DFT results

When a neutral Hf vacancy in HfMg3Pd4 (#123) (supercell of 32 atoms) is calculated with r2SCAN+rVV10, the near-Fermi-level density of states (DOS, window half-width ≈ 0.4 eV) is 0.426 states/eV per atom.